r2SCAN meta-GGA predicts that Ca$_{4}$GeS$_{5}$ [I4, no. 79] (remark: doubtful) has an average electron effective mass of 0.46 m₀. r2SCAN+rVV10 predicts that MoO$_{4}$W [R3m, no. 160] has a calculated VBM–CBM gap of 0.5 eV. HISS predicts that C$_{3}$HfTi$_{2}$ [Immm, no. 71] has a calculated VBM–CBM gap of 0.0 eV. HSE06 hybrid DFT gives Sc3Ni2Ga [P4/mmm] (remark: without LO-TO splitting) a top zone-centre optical mode of 286 cm-1. r2SCAN meta-GGA gives CdOSc$_{2}$ [R3m, no. 160] an electronic density of states near the Fermi level (within about 0.2 eV) of 0.635 states/eV per atom, a Fermi-surface average of v$_{F}$ of 2.886 10⁵ m/s, a directionally averaged bare plasma frequency of 3.296 eV, a Drude ħω_p (ab-plane component) of 3.869 eV, a Drude plasma energy ħω_p along the c axis of 1.624 eV and a (ρλ)_avg over directions of 17.55 10⁻¹⁶ Ω m². DFT (PBEsol) predicts that CsMgSb [P4/nmm, no. 129] has an orientationally averaged effective hole mass (harmonic average) of 0.490 m₀, a modulus of rigidity (Hill average) of 12.65 GPa, an E$_{Hill}$ of 31.33 GPa, an elastic modulus C$_{11}$ of 47.73 GPa and an elastic modulus C$_{12}$ of 6.48 GPa. r2SCAN meta-GGA gives FeCo2GaC [P4/mmm] an electronic density of states near the Fermi level (within about 0.4 eV) of 0.584 states/eV per atom, a spin polarisation of the electronic states near the Fermi level of -34.55 %, a max. Γ phonon freq. (computed cell) of 734.8 cm-1 and a largest on-site spin moment of 2.173 μB. HSE06 hybrid DFT gives BeCd$_{2}$MgTe$_{4}$ [P-42m, no. 111] (+1.6% biaxial strain in the (001) plane) a calculated minimum direct band gap of 2.318 eV. SevenNet-l3i5 (machine-learned potential) predicts that Eu$_{4}$SSe$_{2}$Te [Cmmm, no. 65] has a ΔE$_{f}$ of -2.0 eV per atom. SevenNet-0 (machine-learned potential) gives Sr2InO4 [I4/mmm] a bulk modulus of 103 GPa. HSE06 hybrid DFT predicts that InTi$_{2}$W [P4/mmm, no. 123] (+3% uniaxial strain along [110]) has an electronic density of states near the Fermi level (within about 0.2 eV) of 0.429 states/eV per atom, a Fermi-surface average of v$_{F}$ of 4.508 10⁵ m/s, an E$_{strain}$ of 10.38 meV/atom and a uniaxial stress (tension positive) of 6.348 GPa. DFT (PBEsol) predicts that AlCo$_{2}$Pt$_{2}$ [C2/m, no. 12] has a longitudinal sound speed in the polycrystalline material of 4.847 km s⁻¹, a transverse sound velocity v$_{t}$ of the polycrystalline aggregate of 2.357 km s⁻¹ and a Debye temperature (elastic) of 335.9 K. PBEsol0 predicts that GaIn$_{2}$N$_{3}$ [P-3m1, no. 164] has a calculated minimum direct band gap of 2.335 eV. MACE-MPA-0 (machine-learned potential) gives ZrTiAs [I4/mmm] (at 10 GPa) (remark: without LO-TO splitting) a top zone-centre optical mode of 336 cm-1. PET-OMAD-S (machine-learned potential) predicts that LaPtSi$_{3}$ [I4mm, no. 107] has a lowest optical-branch frequency at the BZ center (negative for an imaginary mode) of 95.41 cm-1. BEEF-vdW gives Sr2SbCl [R-3m] a ΔE$_{f}$ of -1.6 eV per atom. r2SCAN+SOC gives C$_{2}$MoZr [P6$_{3}$/mmc, no. 194] a V/N of 11 Å3/atom. PET-OMAD-S (machine-learned potential) predicts that Ag$_{5}$Al [P4/mmm, no. 123] (remark: without LO-TO splitting) has a top zone-centre optical mode of 250 cm-1. DFT (PBEsol) gives Al$_{6}$AsN$_{5}$ [P31m, no. 157] a linear birefringence (e-ray index minus o-ray index) of 0.092. rigid-ion Morse (force field) predicts that Mg4ZnO5 [I4/mmm] (remark: without LO-TO splitting) has a top zone-centre optical mode of 683 cm-1. r2SCAN meta-GGA predicts that Ag$_{2}$BaCaSn$_{2}$ [Imm2, no. 44] has a V/N of 28 Å3/atom. rVV10 predicts that Mg2HfZr7Zn2 [I4mm] has a V/N of 22 Å3/atom. SOGGA gives Li2MgZnSb2 [P-4m2] (remark: doubtful) an average electron effective mass of 0.32 m₀. PET-OMat-S (machine-learned potential) predicts that Cd$_{7}$S$_{4}$Te$_{3}$ [R3m, no. 160] has an elastic modulus C$_{44}$ of 12.95 GPa, a polycrystalline Poisson's ratio ν (Hill average) of 0.341, a longitudinal sound speed in the polycrystalline material of 3.505 km s⁻¹, a transverse sound velocity v$_{t}$ of the polycrystalline aggregate of 1.720 km s⁻¹ and a Debye temperature (elastic) of 184.6 K.